First-principles data

compound	system	method	remark	lower bound on log10(r_uptake on Cu(111) / r_uptake on SiOCH) at 250 °C	upper estimate of log10 of the uptake rate on Cu(111) relative to SiOCH at 250 °C
bare Cu(111) versus methylated amorphous SiO2 (SiOCH model) with 2.8 Si-CH3 per nm² and 1.4 OH per nm²	initial uptake of Si2Cl6 after the inhibitor butanethiol (100 Pa; a layer with a one-molecule gap in each cell wherever it stays), P_prec = 10 Pa	transition-state theory on rev-vdW-DF2//r2SCAN+rVV10 (no better than guessing on published processes)	this method missed its lab check on sticking probabilities; first steps on ideal surfaces, not a film's selectivity; one patch of a glass that a learned potential made; the limits are for a further step that takes 1 s or no time; the slab may have a lower form; this approach missed its lab check on selectivity	-12.1	-5.9